Calculated properties

- As_Ga near the Al$_2$O$_3$/cation-terminated In$_{0.5}$Ga$_{0.5}$As(001) interface, 0.6 Å into the In0.5Ga0.5As from interface 1, the upper cation-terminated (001) face of In0.5Ga0.5As against Al2O3: HSE06 (remark: one site in one model; one charge is only metastable; this method missed its lab check) (0/-1) charge transition level above the VBM of In$_{0.5}$Ga$_{0.5}$As 1.64 eV, (0/-2) charge transition level above the VBM of In$_{0.5}$Ga$_{0.5}$As 1.63 eV, (-1/-2) charge transition level above the VBM of In$_{0.5}$Ga$_{0.5}$As 1.62 eV